W at the coincidence interface of Rh(111) with Ta-terminated WC-type TaN(0001), most stable site, one solute atom per 1.00 nm², matched at 16:13 surface cells, rotated by 13.9°, TaN strained by 1.5% and 1.5% by r2SCAN meta-GGA (remark: an idealized interface, with no sites tried inside the TaN) => shortest W-Rh distance from the solute 2.65 Å, Bader charge of the W solute 1.15 e, Voronoi volume of the W solute 13.6 Å³